Calculated properties

a-SiO₂ (4.1 F/nm²), C atom (in C2H4O; bonded to 3 H and C) of reacted MeCHO (inserted into a surface Si-O bond), coverage 0.69 per nm² by r2SCAN on r2SCAN+rVV10 geometries (remark: one small patch, and a learned potential made the glass; the surface is metastable, as it has a lower form; other products may be lower) → Bader charge of C (ground state) 0.10 e, Bader charge of C (with the core hole, counting its charge) -1.12 e, adsorbate's gain of Bader electrons with the core hole (which overstates the charge transfer) 0.16